[PET-MAD-S 1.6 (machine-learned potential)] CaBi (P4/mmm, #123), (110)-oriented surface, thickness t = 10.5 Å: surface energy = 0.46 J m-2
[PET-OMat-S (machine-learned potential)] Sc2Ni6B (Fm-3m), (111) surface, 4.3 Å film: surface energy = 1.66 J m-2
[DFT-PBEsol] La6ZnIn (I4/mmm, #139), (100)-oriented surface, thickness t = 10.6 Å: surface energy = 0.79 J m-2
[DFT-PBEsol] Ta2MoCo (P4/mmm, #123), (110)-oriented surface, thickness t = 4.5 Å: surface energy = 2.60 J m-2
[MACE-MPA-0 (machine-learned potential)] FePt3 (P63/mmc), (0001) surface, 8.9 Å film: surface energy = 1.58 J m-2
[DFT-HSE06] Ba3Ag2Sn2 (C2/m, #12), (010)-oriented surface, thickness t = 12.4 Å (remark: doubtful: it includes the strain energy of another functional's geometry): surface energy = 0.58 J m-2
[PET-OMat-S (machine-learned potential)] Sc3Zr (P4/mmm, #123), (110)-oriented surface, thickness t = 4.5 Å: surface energy = 1.00 J m-2
[DFT-PBEsol] Mg2NbIr (F-43m, #216), (110)-oriented surface, thickness t = 9.0 Å: surface energy = 1.76 J m-2